| Formula | Symmetry | measured | Theory | Result |
|---|---|---|---|---|
| pentaniobium trisilicide | I4/mcm | formation enthalpy = -451.87 kJ/mol (298 K) | r2SCAN meta-GGA | E_f -0.7 eV per atom |
| BaSr3SiI4 | C2/m | - | HSE06 under pressure (with r²SCAN+rVV10's cells and pressures) | volume deformation potential aV of the smallest direct HSE06 gap 3.04 eV |
| NiFeGe | F-43m | - | r2SCAN meta-GGA | E_f -0.1 eV per atom |
| BiB2O3F3 | P1 | - | HSE06 hybrid DFT | calculated minimum direct band gap 6.16 eV; crystallographic density Dx 4.64 g/cm3; decomposition energy (negative if stable) 0 meV atom⁻¹ |